{"formula": "trigonal Na2Ca11Mg21Ga2O36 (10-10)", "sg": "No. 164", "xc": "r2SCAN meta-GGA", "remark": "may be polar", "surface energy σ [J/m²]": 2.1}
{"formula": "trigonal CaMg2Be2Mo2N6", "sg": "No. 164", "xc": "r2SCAN meta-GGA", "G [GPa]": 180, "Young modulus [GPa]": 429}
{"formula": "CuTaW3Mo3S14", "sg": "R3", "xc": "r2SCAN+rVV10", "magnetization M [μB/atom]": 0.0}
{"formula": "orthorhombic Fe2Co3NiGaSi", "sg": "No. 31", "xc": "r2SCAN meta-GGA", "largest atomic magnetic moment [μ_B]": 3.10, "saturation magnetisation μ_0M_s [T]": 1.46, "spin polarization ratio at the Fermi energy (absolute value) [%]": 40, "magnetic energy difference ΔE = E_other − EFM (lowest-energy other order) [meV per magnetic atom]": 19}
{"formula": "rhombohedral ZnWN2", "sg": "No. 160", "xc": "HSE06 hybrid DFT", "calculated Eg (direct) [eV]": 2.50, "calculated SOC-corrected band gap [eV]": 0.36}
{"formula": "tetragonal Hf5BN4", "sg": "No. 87", "xc": "r2SCAN meta-GGA", "G [GPa]": 181, "Young modulus [GPa]": 439}
{"formula": "ZnBeTe2", "sg": "Pmn21", "case": "(100) surface", "xc": "r2SCAN meta-GGA", "ionization potential (IP) [eV]": 5.5}
{"formula": "Ni4Ga2Ge5", "sg": "R-3m", "xc": "r2SCAN meta-GGA", "E_hull (compound itself excluded from the hull) [meV per atom]": 81, "E_coh [eV atom⁻¹]": 4.13, "DOS(EF) [per eV per atom]": 0.36}
{"formula": "K7LiPb8O12", "sg": "R3", "xc": "r2SCAN meta-GGA", "average volume per atom [Å³/atom]": 21}
{"formula": "AlW2O6", "sg": "P42/mnm", "xc": "r2SCAN meta-GGA", "formation enthalpy [eV atom⁻¹]": -2.5}
{"formula": "ZrTe2O8", "sg": "P2", "xc": "r2SCAN meta-GGA", "bulk modulus B [GPa]": 106}
{"formula": "Ni10Ge3O16", "sg": "R-3m", "xc": "r2SCAN+U", "average volume per atom [Å³/atom]": 10}
{"formula": "triclinic Ca3Zn3Al10Te20", "sg": "No. 1", "xc": "r2SCAN meta-GGA", "calculated density [g cm⁻³]": 4.59, "E_hull (compound itself excluded from the hull) [meV per atom]": 43, "E_coh [eV atom⁻¹]": 3.30}
{"formula": "NaCuIn2S4", "sg": "I-42m", "xc": "r2SCAN+rVV10", "average volume per atom [Å³/atom]": 23}
{"formula": "RbKSn2", "sg": "I41/acd", "case": "(211) surface", "xc": "r2SCAN+rVV10", "remark": "perhaps lowered by a distortion", "surface energy σ [J/m²]": 0.4}
{"formula": "orthorhombic Cs3VSe4", "sg": "No. 62", "xc": "r2SCAN+rVV10", "average volume per atom [Å³/atom]": 37}
{"formula": "orthorhombic PbSnSe2", "sg": "No. 38", "xc": "vdW-DF3-opt2", "exfoliation energy (E_exf) [meV/Å^2]": 31.5}
{"formula": "Bi7As9O24", "sg": "P1", "case": "Ge on As's site", "xc": "the study of a defect (r2SCAN+rVV10, against HSE06's band edges)", "impurity formation energy for a Fermi level at the center of the band gap [eV]": 0.80}
{"formula": "monoclinic Cs4Mg3As2S2", "sg": "No. 3", "xc": "HSE06+D3", "average volume per atom [Å³/atom]": 30}
{"formula": "tetragonal ordered In0.5Ga0.5Sb", "sg": "No. 122", "xc": "r2SCAN meta-GGA", "bulk modulus B [GPa]": 48}
{"formula": "monoclinic AgUVO6", "sg": "No. 14", "xc": "HSE06 hybrid DFT", "calculated Eg (direct) [eV]": 3.05}
{"formula": "orthorhombic ZnBe3Se3S", "sg": "No. 31", "case": "carriers: holes", "xc": "HSE06 with spin-orbit coupling where it matters, averaged at 300 K, over all directions", "avg. mh* at the HSE06 level [m_0]": 0.63}
{"formula": "4H-carborundum", "sg": "No. 186", "expt.": "electron mass = 0.36 m_e (4H, 300 K)", "xc": "r2SCAN meta-GGA", "effective mass of electrons [m_0]": 0.36}
{"formula": "calcite-type aluminium orthoborate", "case": "fluorine atom occupying an oxygen lattice site (F_O)", "xc": "the study of a defect (r2SCAN, against HSE06's band edges)", "defect formation energy (DFE) with EF at the center of the band gap, under defect-favoring growth conditions [eV]": 1.92}